Computed values

crystal; space group; case; method; remark; result
amorphous oxide of In and Ga in the atomic ratio 3:1; -; "Ga atom (bonded to 4 O; 2.45 Å from the defect) at interstitial H (charge +1; as a hydroxyl; nearest metals Ga at 2.5 Å, In at 2.5 Å, In at 2.6 Å, In at 2.6 Å and In at 3.1 Å)"; r2SCAN; "not checked against measurements; a learned potential made the glass; without the cell's charged background, about 0.2 eV higher per unit of positive charge; with the core hole its sign may differ"; "initial-state Ga 1s binding-energy shift (relative to its element's mean in the defect-free film) 0.14 eV; initial-state Ga 1s binding-energy shift (relative to the same atom without the defect) -0.03 eV"
amorphous SiO2 (4.1 OH/nm²); -; etch step (*O)3SiF + HF(g) → (*O)2SiF2 + *OH (HF breaking the Si-O back bond), initial bond lengths at one Si site: Si–F 1.58 Å, Si–O 1.60, 1.61, 1.63 Å, cell area 1.45 nm²; ωB97M-V//r2SCAN+rVV10 with a CCSD(T) cluster correction; "not checked against measurements; one patch of a glass that a learned potential made; one site of one small amorphous model; the reference surface relaxed to a lower form; the surface is metastable, as it has a lower form"; adsorption energy before reaction (negative if bound) -0.50 eV
amorphous HfF4; -; ligand transfer F* + BBr3 → Br* + BFBr2, which hands Br to a top Hf atom (originally bonded to 6 F), 1.39 nm² surface cell; rev-vdW-DF2//r2SCAN+rVV10; "r2SCAN+rVV10 missed its lab check on barriers; a more strongly bound state lies off this path; one site of one small amorphous model"; overall barrier (largest rise from any state to a later one, desorption included) 0.07 eV
interstitial H near the orthorhombic HfO2(100)/amorphous Al2O3 interface; -; 1.5 Å into the orthorhombic HfO2 from interface 1, bonded to 1 Hf + 1 O at charge +1, bonded to 2 Hf at charge -1; HSE06; one site in one model; "net spin moment (charge state -1) 0.00 μB; length of the H atom's shortest bond, to Hf (charge state -1) 1.955 Å; intrinsic atomic orbital (IAO) charge of the H atom (charge state -1) -0.25 e"
the aqueous cleavage of the B-O bond of [B(OH)3-OSiH3]⁻ (a cluster model of borosilicate glass) by HF; -; 3 further explicit waters, etchant at 1 mol/L, dissociative path; r2SCAN-D4/SMD//B3LYP-D4; this method missed its lab check; "Gibbs energy of the reactant complex relative to the separated reactants (25 °C) -4.0 kJ/mol; Gibbs energy of the first transition state relative to the separated reactants (B-O breaks, 25 °C) 14.0 kJ/mol; Gibbs energy of the intermediate relative to the separated reactants (with the bond broken and nothing in its place, 25 °C) -32.2 kJ/mol; Gibbs energy of the second transition state relative to the separated reactants (B-F forms, 25 °C) 4.5 kJ/mol; Gibbs energy of the product complex relative to the separated reactants (25 °C) -13.8 kJ/mol"
zinc-blende GaAs; F-43m; N on As's site next to interstitial H, net spin 0 μB at charge +1 and 1 μB at charge 0; DD-r2SCAN; such values missed their lab check; "relaxation energy (charge +1, from the geometry of charge 0) 0.45 eV; Huang Rhys factor (charge +1, from the geometry of charge 0) 29; effective phonon energy (charge +1, along the +1/0 configuration coordinate) 15 meV; relaxation energy (charge 0, from the geometry of charge +1) 0.37 eV; Huang Rhys factor (charge 0, from the geometry of charge +1) 22; effective phonon energy (charge 0, along the +1/0 configuration coordinate) 17 meV"
antipolar orthorhombic (Pbca) HfO2 with Ba on 3.12% of the cation sites and Nb on 6.25% of the cation sites; -; stress-free, one quasi-random Hf29Nb2BaO64 cell; r2SCAN+rVV10; -; "effective coordination number of O 3.3; mean bond length of O 2.127 Å"
hexagonal molybdenum monophosphide; P-6m2, hexagonal; vacancy-assisted Ag migration, substitutional on the P site, paired with V_P; RPBE on r2SCAN geometries; the same calculation in r2SCAN missed its lab check; activation energy of diffusion at a fixed vacancy concentration 1.62 eV
dicobalt hexacarbonyl tert-butylacetylene adsorbed on bare Cu(111); -; coverage 0.67 per nm², intact; vdW-DF2; partly dissociated, with a bond stretched by over 18%; shortest bond from adsorbate Co to surface Cu 2.59 Å
interstitial H in amorphous In-Mg-Zn oxide (In:Mg:Zn = 3:1:2); -; -; DD-PBE0; "a learned potential made the glass; not checked against measurements; in r2SCAN it would probably ionise first at some sites"; standard deviation over sites of the lowest single-hop barrier (charge -1, H moves among the metals) 0.35 eV
CH3CH2I on Ru(0001) with 1.3 DMBD nm⁻² preadsorbed; -; 1.59 nm² cell, dmbd: 2,3-dimethylbutadiene; optB88-vdW//rev-vdW-DF2; "the same calculation in rev-vdW-DF2 missed its lab check on clean surfaces; the clean surface's cell may differ in width"; change in adsorption energy from the clean surface (positive if weaker) 0.11 eV
V_O defect in the interface region of GeO2 on Ge(001); -; interface 2, depth 0.9 Å into a-GeO2, 2 germanium neighbors; HSE06; "one site in one model; a metastable level; this method missed its lab check"; "transition level above valence band of Ge (-1/-2) 0.67 eV; transition level below conduction band of Ge (-1/-2) -0.01 eV; transition level above valence band of amorphous GeO2 (-1/-2) 3.87 eV; transition level below conduction band of amorphous GeO2 (-1/-2) 1.32 eV"
TaN; Fm-3m; free-standing 0.61 nm diameter [100] nanowire, 12 atoms per repeat, as Ta6N6; PBEsol on rescaled r2SCAN geometries; "not checked against measurements; partly reconstructed from the ideal cut"; "excess energy over the bulk crystal (0 K) 0.760 eV/atom; excess energy per nominal surface area (0 K) 1.76 J/m²"
zincblende boron nitride; -; Co substitutional on B (Co_B), charge +1, spin 1/2, about Cs symmetry, nucleus: N with 4 B at 1.54 to 1.57 Å, 3.97 Å from the atom with the most spin; PBEsol on HSE06 geometries; -; "isotropic ¹⁴N hyperfine coupling a 4.68 MHz; axial ¹⁴N hyperfine coupling b (A∥ = a + 2b) 1.15 MHz; quadrupole coupling eQVzz/h of ¹⁴N -0.26 MHz; net spin on the atom (in its Voronoi cell) 0.018 electrons"
gas-phase dissociative ionization e⁻ + Pd(NH2)(hfac) → Pd(NH2)⁺ + hfac + 2 e⁻; -; hfac: hexafluoroacetylacetonato; PBE0-D3(BJ)//ωB97X-D3(BJ); not checked against measurements; thermochemical threshold energy at 0 K 10.90 eV
HfO2(-111) (monoclinic, clean surface); -; "band of the antisymmetric N-C stretch of CH3 bonded to N (mixed with the rock of CH3 bonded to N; the lower in wavenumber of 2 such; one mode per cell) at the reacting site after the step SiMe2(NMe2)2 → SiMe2(NMe2)* + NMe2*, cell area 1.3 nm²"; PBEsol; "not checked against measurements; the product may have lower forms"; infrared intensity (per cell, field normal to the surface) 0.0 km/mol
an O vacancy near the interface of HfO2/SiO2 on Si(001) (model 2); -; 2.8 Å into the amorphous SiO2 from interface 3, the second interface of SiO2 with HfO2, at a site bonded to 2 Si, Fermi level at the VBM of Si, against O2 molecules; HISS; "one site in one model; not converged with the cell's size; not checked against measurements"; formation energy (charge +2) 7.00 eV
amorphous In-Zn oxide (In:Zn = 1:1); -; "O atom (neighbours Zn at 1.96 Å (which has 3 O), Zn at 1.98 Å (4 O), Zn at 2.17 Å (4 O), In at 2.18 Å (6 O); 2.78 Å from the defect) at interstitial H (charge -1; as H on metal; nearest metals Zn at 1.7 Å, In at 1.9 Å, Zn at 2.9 Å, Zn at 3.3 Å and Zn at 3.4 Å)"; r2SCAN; "such values missed their lab check; a learned potential made the glass; usually not the lowest form at this charge; includes a lasting rearrangement of the glass"; "quadrupole coupling C_Q of ¹⁷O -2.44 MHz; field-gradient asymmetry η 0.26"
uncovered amorphous Al2O3 surface; -; one impact of a neutral 35 eV Ar atom, at normal incidence, aim 0.1 Å from the highest Al, passing 0.10 Å from Al 0.5 Å beneath the top and 1.69 Å from O at the top, slab at T = 0 K; r2SCAN molecular dynamics; "one trajectory, not a mean; a learned potential made the glass"; "greatest depth of the Ar (below the host's highest atom, negative above it) -0.54 Å; closest approach of the projectile to any Al atom 1.40 Å; closest approach of the projectile to any O atom 2.00 Å; greatest recoil energy of any of the slab's Al atoms 23.51 eV; greatest recoil energy of any of the slab's O atoms 8.81 eV"
Al on the Si site at the coincidence interface between tetragonal WSi2(110) and Ta-terminated TaN(0001) in the WC structure; -; solute coverage 1 atom per 0.71 nm², 4:9 coincidence cell, 0.2° rotation, TaN strained 3.1% and 2.3%; PBEsol; "the same calculation in r2SCAN missed its lab check; an idealized interface, with no sites tried inside the TaN; the conductor would break within itself first"; Rice-Wang change in the work of separation per solute atom (negative if embrittling) (solute on the WSi2 fracture surface) 0.04 eV
cubic Al4AsSb3; P-43m, cubic; vanadium substitutional on Al, ordered alloy; r2SCAN+rVV10 with HSE06 band edges; this method missed its lab check on levels; "zero phonon line (hole capture at charge -1) 1.11 eV; relaxation energy (hole capture at charge -1) 0.13 eV; mean phonon energy (hole capture at charge -1) 24 meV; lower bound on the Huang Rhys factor (hole capture at charge -1) 5.5; classical barrier to nonradiative capture (hole capture at charge -1) 1.81 eV; emission width at 300 K (hole capture at charge -1) 0.20 eV"
zircon (ZrSiO4); -; complex of an Al substitutional on Si and an O vacancy (Al_Si–V_O), lowest-energy structure taken separately for each charge; r2SCAN; "the supercell may bias an open shell's anisotropy; not checked against measurements"; "slope of the formation energy with tensile biaxial strain in the (001) plane (charge 0) 5 meV/%; slope of the formation energy with tensile strain under uniaxial stress along [100] (charge 0, minimum over orientations) -2 meV/%; slope of the formation energy with tensile strain under uniaxial stress along [100] (charge 0, maximum over orientations) 7 meV/%"
hydroxylated (111)-oriented MgO slab with 13.1 bridged OH groups per nm²; -; "surface O atom (bonded to H and 3 Mg, and to Zr of the adsorbate; donating an H bond to Cl; 0.2 Å above the adsorbate-free surface's top heavy atom; one of 3 alike) beside intact adsorbed ZrCl4, coverage 1.09 × 10¹⁴ cm⁻²"; r2SCAN ΔSCF on r2SCAN+rVV10 geometries; its lab check passed, but had no case like this; "core-level O 1s binding energy (from the vacuum level of the adsorbate-free surface, calibrated to one measured line) 534.33 eV; core-level O 1s binding-energy shift (relative to the substrate's own line) 2.10 eV; initial-state part of the O 1s shift (relative to the substrate's own line) 1.86 eV; final-state (screening) part of the O 1s shift (relative to the substrate's own line) 0.24 eV"
the gas-phase protolysis Al(CH3)3 + CH3CH2OH → Al(CH3CH2O)(CH3)2 + CH4; -; -; PBE0-D3(BJ)//ωB97X-D3(BJ); the same calculation in ωB97M-V missed its lab check on activation energies; activation enthalpy at 298 K (from separated reactants, singlet path) -31.1 kJ/mol
monoclinic zirconium oxide; P2_1/c, monoclinic; C substitutional on O (C_O), 3-fold Zr-coordinated O site, mean distance 2.09 Å, total magnetic moment 0 μB for q = +4 and 1 μB for q = +3; DD-r2SCAN + one-dimensional multiphonon theory with HSE06 coupling; "it has rearranged away from the named sites; other routes probably dominate; such values missed their lab check badly, and real capture can be far faster"; direct multiphonon capture cross-section at 300 K (electron capture at charge +4) 2.3e-20 cm²
an extra O atom in amorphous Ru46W28N26; -; in one cell, at the most stable site, with nearby atoms W 2.08, W 2.09, W 2.12, W 2.29 Å away; r2SCAN; "a most stable site has a host atom moved to another place, and a lower one may have been missed; a learned potential made the glass"; "Bader charge of O -1.17 e; rough partial volume of O 9.8 Å³; largest displacement of a host atom (one of N) 2.31 Å"
amorphous Ga2O3; -; "Ga atom (bonded to 5 O; 2.71 Å from the defect) at interstitial H (charge -1; as H on metal; nearest metals Ga at 1.5 Å, Ga at 2.6 Å, Ga at 2.6 Å, Ga at 2.7 Å and Ga at 3.4 Å)"; r2SCAN; "such values missed their lab check; a learned potential made the glass; usually not the lowest form at this charge"; "quadrupole coupling C_Q of ⁷¹Ga 15.1 MHz; field-gradient asymmetry η 0.63"
Al(100) slab, initially bare, with S surface coverage of 6.3 atoms per square nanometre; -; 1.27 nm² surface cell; r2SCAN+rVV10; "a rebuilt layer, which a real surface needn't reach; from a provisional projection"; "mean S-Al ICOHP (added S bonded to 3 Al) -4.65 eV; mean S-Al bond order ICOBI (added S bonded to 3 Al) 0.66"
the aqueous cleavage of the Si-N bond of SiF3-N(SiH3)2 (a cluster model of silicon nitride) by F⁻; -; 6 further explicit waters, etchant at 1 mol/L, associative path; ωB97M-V/C-PCM//B3LYP-D4; this method missed its lab check; "Gibbs energy of the fourth transition state relative to the separated reactants (Si-N breaks, 25 °C) -35.2 kJ/mol; Gibbs energy of the product complex relative to the separated reactants (25 °C) -62.3 kJ/mol"
the aqueous cleavage of the Si-N bond of SiF3-N(CH3)2 (a cluster model of SiCN) by HF2⁻; -; 3 further explicit waters, etchant at 1 mol/L, associative path; PBE0-D3(BJ)/SMD//B3LYP-D4; "this method missed its lab check; ωB97M-V's Si-N barriers are far below those from measured etch rates"; "Gibbs energy barrier at 25 °C (largest rise from the reactants or any minimum reached first) 56.1 kJ/mol; log10 of the Eyring rate per bond in s⁻¹ (25 °C, 1 mol/L of etchant) 3.0"
bimolecular oxidative-addition reaction between Mo(C6H6)(CO)2(g) and Si2H6(g) producing Mo(C6H6)(SiH3)2(CO)2(g); -; -; ωB97X-D3(BJ); -; "Hirshfeld charge on the Mo in the first reactant 0.32 e; Si-Si distance (reacting bond in the second reactant) 2.33 Å; Si-Si Mayer bond order (reacting bond in the second reactant) 0.95; Hirshfeld charge on the Si at the reaction site in the second reactant 0.2 e"
polar orthorhombic (Pca21) ZrO2 with Zn on 6.25% of the cation sites and Mo on 6.25% of the cation sites; -; stress-free, one quasi-random Zr28Zn2Mo2O64 cell, uniform polarization reversal through the tetragonal structure; r2SCAN; "the same calculation in r2SCAN+rVV10 missed its lab check; probably an upper bound; the tetragonal structure is distorted; real films switch at far lower fields"; "intrinsic coercive field from the path's steepest slope (forward) 6.1 MV/cm; intrinsic coercive field from the path's steepest slope (backward) 5.5 MV/cm"